{"compound": "hydroxylated (-111) facet of m-HfO2 bearing 2.3 terminal and 2.3 bridging OH groups plus 2.3 adsorbed H2O per nm²", "system": "surface O atom (bonded to O and 3 Hf; 2.4 Å below the adsorbate-free surface's top heavy atom; one of 2 alike) beside reacted F2 (split into 2 × F (on Hf)), at a coverage of 0.76/nm²", "method": "r²SCAN on r²SCAN+rVV10 geometries", "remark": "other products may be lower; less sure, as electrons probably drifted into a level that the hole pulls down", "Bader charge on O in the core-hole state, including the charge of the hole [e]": -0.43}